First-principles data

HSE06@PBE predicts that a (110)-oriented surface of zinc-blende BP (F-43m, cubic) (6.4 Å thick layer) has an ionization potential of 6.21 eV.
rev-vdW-DF2 gives a neutral Mo antisite on the S site (site 3 of 4) in W3MoS8 (Pmm2, orthorhombic) (24-atom simulation cell) a total spin moment per cell of 2 μB and a largest local spin magnetic moment μ_spin of 1.648 μB.
DFT (PBE) predicts that a (100)-oriented surface of NbAs2 (C2/m, monoclinic) (4.1 Å thick layer) has a ⟨dNN⟩ of 2.586 angstrom, a slab thickness between the outermost nuclei of 3.316 angstrom and a shortest nearest-neighbor distance of 2.547 angstrom.
DFT (PBEsol) predicts that GeSiCSn (P3m1, trigonal) has a cell length a of 3.708 angstrom and a lattice parameter c of 6.182 angstrom.
DFT-LDA gives a (001)-oriented surface of HfTa2Si6 (C222, orthorhombic) (13.3 Å thick layer) a workfunction of 4.41 eV.
PW91 gives N substituting for O in alpha-quartz GeO2 (P3221) (5.56% N) a total spin moment per cell of 1 μB and a largest local spin magnetic moment μ_spin of 0.576 μB.
PBE+D3(BJ) predicts that Hf3TaS3Se5 (Pm, monoclinic) (remark: doubtful) has an electronic density of states near the Fermi level (within about 0.4 eV) of 0.254 states/eV per atom.
rSCAN gives RuSeTe (Pmn2_1, orthorhombic) (remark: doubtful: it includes the strain energy of another functional's geometry) an E_form of -0.43 eV atom⁻¹.
DFT (PBE) gives a neutral Ta vacancy in HgTaO3 (Pm-3m) (40-atom cell) (remark: doubtful) an electronic density of states near the Fermi level (within about 0.4 eV) of 0.110 states/eV per atom.
DFT (PBE) predicts that In2AsSb (P3m1, trigonal) (biaxially strained by +1% in the (0001) plane) has a cell length a of 4.571 angstrom and a lattice parameter c of 7.413 angstrom.
DFT (PBE) predicts that La3LuO6 (P3m1, trigonal) has a cell volume per atom of 15.6 Å^3/atom.
HSEsol predicts that a (001)-oriented surface of Ge (hydrogen-terminated film, 7.2 Å thick) has an EA of 3.25 eV.